Cd2Al6Te11 [C2] was studied in r²SCAN+rVV10, where its net magnetic moment μ equals 0.00 μB per atom.
Within DFT (r2SCAN), Sr2NiCu [Amm2] is found to have a net magnetic moment μ of 0.00 μB per atom.
Within hybrid DFT (HSE06), monoclinic Na2AuTaO4 [C2/c] is found to have a net magnetic moment μ of 0.00 μB per atom.
cubic monocalcium silicate perovskite was studied in DFT (PBEsol), where its net magnetic moment μ equals 0.00 μB per atom.